LDA (VWN) run on PtCu3 (space group Pm-3m), +3% uniaxial strain along [110] finished: mean density of states in a window of roughly ±0.2 eV centred on EF = 0.452 states/eV per atom
HISS run on In2CoSn (space group F-43m) finished: mean density of states in a window of roughly ±0.2 eV centred on EF = 0.639 states/eV per atom, average vF = 6.919 10⁵ m/s